{"formula": "tetragonal molybdenum disilicide", "case": "(110) surface plane", "xc": "DFT-r2SCAN", "surface energy per unit area [J m-2]": 2.30}
{"formula": "Rh3InBi2", "sg": "P6/mmm, hexagonal", "case": "(10-12) surface plane", "xc": "r2SCAN+rVV10", "surface energy per unit area [J m-2]": 1.15}
{"formula": "LaAcAl2O6", "sg": "P4/mmm, tetragonal", "case": "(100) surface plane", "xc": "DFT-r2SCAN", "surface energy per unit area [J m-2]": 1.69}
{"formula": "LuCu6Ta7O22", "sg": "C2, monoclinic", "case": "(20-1) surface plane", "xc": "DFT-r2SCAN", "remark": "may be polar", "surface energy per unit area [J m-2]": 1.00}
{"formula": "cadmium diarsenide", "sg": "I4_122, tetragonal", "case": "(321) surface plane", "xc": "r2SCAN+rVV10", "surface energy per unit area [J m-2]": 0.70}
{"formula": "ordered Cd0.25Zn0.75Sb2", "sg": "C2, monoclinic", "case": "(001) surface plane", "xc": "DFT-r2SCAN", "surface energy per unit area [J m-2]": 0.28}
{"formula": "SrFe4O7", "sg": "P312, trigonal", "case": "(2-1-12) surface plane", "xc": "DFT-r2SCAN", "remark": "perhaps lowered by a distortion", "surface energy per unit area [J m-2]": 1.16}
{"formula": "Gd6Si3B", "sg": "Amm2, orthorhombic", "case": "(100) surface plane", "xc": "DFT-r2SCAN", "surface energy per unit area [J m-2]": 1.17}
{"formula": "InAl3As4", "sg": "I-42m", "case": "(211) surface", "xc": "DFT-r2SCAN", "surface energy per unit area [J m-2]": 0.94}
{"formula": "CuPd3O4", "sg": "Pnnm", "case": "(111) surface", "xc": "r2SCAN+rVV10", "surface energy per unit area [J m-2]": 1.54}
{"formula": "Ba2Pd", "sg": "P4_2/mnm, tetragonal", "case": "(110) surface plane", "xc": "DFT-PBEsol", "surface energy per unit area [J m-2]": 0.45}
{"formula": "WMo2Tc", "sg": "Fm-3m, cubic", "case": "(110) surface plane", "xc": "DFT-r2SCAN", "surface energy per unit area [J m-2]": 2.97}
{"formula": "TiMoRu2", "sg": "Fm-3m, cubic", "case": "(331) surface plane", "xc": "DFT-PBEsol", "surface energy per unit area [J m-2]": 2.34}
{"formula": "Zr2Si3", "sg": "I-4m2, tetragonal", "case": "(110) surface plane", "xc": "DFT-r2SCAN", "surface energy per unit area [J m-2]": 1.70}
{"formula": "NiAs-type magnesium telluride", "sg": "P6_3/mmc, hexagonal", "case": "(20-23) surface plane", "xc": "r2SCAN+rVV10", "surface energy per unit area [J m-2]": 0.56}
{"formula": "tolovkite (IrSbS)", "case": "(110) surface plane", "xc": "r2SCAN+rVV10", "surface energy per unit area [J m-2]": 1.89}
{"formula": "LaAg8Al4", "sg": "I4/mmm", "case": "(100) surface", "xc": "DFT-r2SCAN", "surface energy per unit area [J m-2]": 1.09}
{"formula": "RhIrSe3", "sg": "R-3, rhombohedral", "case": "(0001) surface plane", "xc": "r2SCAN+rVV10", "surface energy per unit area [J m-2]": 1.16}
{"formula": "RbBaAsSe4", "sg": "Pnma", "case": "(210) surface", "xc": "r2SCAN+rVV10", "surface energy per unit area [J m-2]": 0.26}
{"formula": "Sn3SbAs2", "sg": "P-3m1, trigonal", "case": "(01-12) surface plane", "xc": "r2SCAN+rVV10", "surface energy per unit area [J m-2]": 0.50}
{"formula": "Cs3GaOS2", "sg": "P2_1/c, monoclinic", "case": "(010) surface plane", "xc": "DFT-r2SCAN", "surface energy per unit area [J m-2]": 0.26}
{"formula": "Hg2GeSiP4", "sg": "I-4, tetragonal", "case": "(211) surface plane", "xc": "DFT-r2SCAN", "surface energy per unit area [J m-2]": 0.69}
{"formula": "TlPbZrTaO6", "sg": "R3m, rhombohedral", "case": "(01-12) surface plane", "xc": "DFT-r2SCAN", "surface energy per unit area [J m-2]": 0.80}
{"formula": "WRe2C2", "sg": "P6_3/mmc, hexagonal", "case": "(20-23) surface plane", "xc": "DFT-r2SCAN", "surface energy per unit area [J m-2]": 3.82}